β-silicon carbide, substitutional calcium on the silicon site, q = +1, spin state 2S = 3 | DFT-r2SCAN | distance from Ca to C (the 4 nearest C) 2.26 Å | stretching force constant between Ca and C (the 4 nearest C) 7.0 eV/Å²